Computed values

When ordered Hg$_{0.5}$Zn$_{0.5}$Se$_{0.5}$Te$_{0.5}$ in No. 156 is calculated with Stillinger-Weber (force field), the shear modulus (Hill average) is 19.09 GPa, the Young's modulus (Hill average) is 51.38 GPa, the elastic constant C11 is 75.99 GPa, the elastic constant C12 is 42.73 GPa, the elastic constant C13 is 42.48 GPa and the elastic constant C33 is 94.37 GPa.
When ordered GaP$_{0.5}$As$_{0.5}$ in No. 156 is calculated with LDA, the shear modulus (Hill average) is 49.96 GPa, the Young's modulus (Hill average) is 124.5 GPa, the elastic constant C11 is 155.4 GPa, the elastic constant C12 is 52.37 GPa and the elastic constant C13 is 34.67 GPa.